| crystal | case | method | remark | result |
|---|---|---|---|---|
| bromine–silver neutral-atom pair in isolation | lowest electronic state found, relative to the separate atoms | scalar-relativistic Hartree-Fock | not checked against measurements | V(r = 0.3 Å) 9978.2 eV; V(r = 0.35 Å) 6729.0 eV; V(r = 0.4 Å) 4773.4 eV; V(r = 0.45 Å) 3374.0 eV; V(r = 0.5 Å) 2411.0 eV; V(r = 0.6 Å) 1338.4 eV |
| nitrogen–chromium neutral-atom pair in isolation | lowest electronic state found, relative to the separate atoms | scalar-relativistic LDA | not checked against measurements | V(r = 1.4 Å) -5.256 eV |
| sodium–chromium neutral-atom pair in isolation | lowest electronic state found, relative to the separate atoms | scalar-relativistic CCSD(T) | not checked against measurements | V(r = 0.45 Å) 769.5 eV; V(r = 0.5 Å) 556.1 eV; V(r = 0.6 Å) 313.4 eV; V(r = 0.7 Å) 194.3 eV; V(r = 0.8 Å) 129.2 eV; V(r = 0.9 Å) 87.16 eV |
| vanadium–bismuth neutral-atom pair in isolation | lowest electronic state found, relative to the separate atoms | scalar-relativistic ωB97M-V | not checked against measurements | V(r = 0.3 Å) 10608.8 eV; V(r = 0.35 Å) 7067.7 eV; V(r = 0.4 Å) 4834.8 eV; V(r = 0.45 Å) 3426.8 eV; V(r = 0.5 Å) 2499.9 eV; V(r = 0.6 Å) 1382.8 eV |
| tellurium–tantalum neutral-atom pair in isolation | lowest electronic state found, relative to the separate atoms | scalar-relativistic MP2 | not checked against measurements; lacks spin-orbit coupling, which matters here | V(r = 1.8 Å) 6.526 eV; V(r = 2 Å) -0.633 eV; V(r = 2.2 Å) -3.340 eV |
| an isolated pair of neutral Cl and Se atoms | lowest electronic state found, relative to the separate atoms | scalar-relativistic r2SCAN | not checked against measurements | V(r = 1.1 Å) 67.43 eV; V(r = 1.2 Å) 42.48 eV; V(r = 1.3 Å) 25.79 eV; V(r = 1.4 Å) 14.83 eV; V(r = 1.5 Å) 7.748 eV; V(r = 1.6 Å) 3.233 eV |
| oxygen–neon neutral-atom pair in isolation | lowest electronic state found, relative to the separate atoms | scalar-relativistic PBE0 | not checked against measurements | V(r = 0.3 Å) 861.9 eV; V(r = 0.35 Å) 599.7 eV; V(r = 0.4 Å) 422.8 eV; V(r = 0.45 Å) 301.9 eV; V(r = 0.5 Å) 218.0 eV; V(r = 0.6 Å) 117.6 eV |
| fluorine–molybdenum neutral-atom pair in isolation | lowest electronic state found, relative to the separate atoms | scalar-relativistic Hartree-Fock | not checked against measurements | V(r = 0.5 Å) 772.2 eV; V(r = 0.6 Å) 429.2 eV; V(r = 0.7 Å) 237.5 eV; V(r = 0.8 Å) 135.3 eV; V(r = 0.9 Å) 80.13 eV; V(r = 1 Å) 49.11 eV |
| manganese–krypton neutral-atom pair in isolation | lowest electronic state found, relative to the separate atoms | scalar-relativistic MP2 | not checked against measurements | V(r = 1.4 Å) 23.05 eV; V(r = 1.6 Å) 11.54 eV; V(r = 1.8 Å) 6.058 eV; V(r = 2 Å) 3.316 eV; V(r = 2.2 Å) 1.899 eV; V(r = 2.4 Å) 1.139 eV |
| silver–bismuth neutral-atom pair in isolation | lowest electronic state found, relative to the separate atoms | scalar-relativistic LDA | not checked against measurements | V(r = 0.4 Å) 8561.4 eV; V(r = 0.45 Å) 5991.6 eV; V(r = 0.5 Å) 4339.0 eV; V(r = 0.6 Å) 2441.7 eV; V(r = 0.7 Å) 1415.1 eV; V(r = 0.8 Å) 841.1 eV |
| carbon–thallium neutral-atom pair in isolation | lowest electronic state found, relative to the separate atoms | scalar-relativistic CCSD(T) | not checked against measurements; lacks spin-orbit coupling, which matters here | V(r = 1.4 Å) 8.161 eV; V(r = 1.5 Å) 4.348 eV; V(r = 1.6 Å) 1.929 eV; V(r = 1.8 Å) -0.809 eV; V(r = 2 Å) -2.126 eV |
| magnesium–mercury neutral-atom pair in isolation | lowest electronic state found, relative to the separate atoms | scalar-relativistic LDA | not checked against measurements | V(r = 0.6 Å) 795.1 eV; V(r = 0.7 Å) 472.2 eV; V(r = 0.8 Å) 295.0 eV; V(r = 0.9 Å) 189.9 eV; V(r = 1 Å) 123.0 eV; V(r = 1.1 Å) 80.06 eV |